## CH$_4$* → CH$_3$* + H* on Ru(0001) already carrying 5.9 × 10¹⁴ I adatoms/cm², 1.02 nm² cell
r²SCAN+rVV10//rev-vdW-DF2 results
remark: not checked against measurements
reaction energy at infinite separation of the adsorbed species: 0.18 eV

## reaction MoO$_2$Cl$_2$* + B* → MoO$_2$Cl* + BCl* on the Mo(110) surface
rev-vdW-DF2 results
remark: this method puts whole depositions too far uphill
reaction energy at infinite separation of the adsorbed species: 0.33 eV

## amorphous SiO2 with 4.1 OH per nm², reaction O-[C6H15Si]* + HfCp(NMe2)3 → O-Hf(C5H5)(NMe2)2* + [C6H15Si]NMe2 (HfCp(NMe2)3 = (cyclopentadienyl)tris(dimethylamido)hafnium) at a full inhibitor layer of butyl(dimethylamino)dimethylsilane (bound by SiMe2(nBu)(NMe2) + H* → SiC6H15* + C2H7N; 2.1 per nm²), less one molecule per cell,, 1.45 nm² cell
r²SCAN+rVV10 results
remark: not checked against measurements; one patch of a glass that a learned potential made; the slab has a lower form
energy change of reaction from isolated reactants to adsorbed products: -0.07 eV

## the reaction AlH2Br* → AlH2* + Br* on Al-terminated Al3Ti(110)
RPBE//rev-vdW-DF2 results
remark: this method puts whole depositions too far uphill
reaction energy at infinite separation of the adsorbed species: 0.27 eV

## decomposition of adsorbed SiH$_2$CH$_3$ to adsorbed CH$_3$ and adsorbed SiH$_2$ on the W(110) surface
optB88-vdW//rev-vdW-DF2 results
remark: not checked against measurements
reaction energy at infinite separation of the adsorbed species: 0.08 eV

## formation of cyclo[C(C)CHCHCHCH]* and H* from cyclo[C(CH)CHCHCHCH]* on the Ir(211) facet
rev-vdW-DF2 results
remark: not checked against measurements
reaction energy at infinite separation of the adsorbed species: -0.51 eV

## Rh(111) with a terrace Cl coverage of 1.0 nm⁻², etch step *Rh + *Cl → RhCl(g) (the Rh is an adatom, and takes Cl from the terrace), 0.99 nm² cell
RPBE//r²SCAN+rVV10 results
remark: not checked against measurements; its electronic state is in doubt; r2SCAN+rVV10's magnetism here may be an artefact
reaction energy to the adsorbed products, before desorption: -0.11 eV

## reaction cyclo[CH(SiH3)CHCHCHCH]* → cyclo[CH(SiH2)CHCHCHCH]* + H* on Si/Ti-terminated C54-TiSi2(131) (axes a < b < c)
rev-vdW-DF2 results
remark: not checked against measurements; an adsorbate has partly split
reaction energy at infinite separation of the adsorbed species: -0.08 eV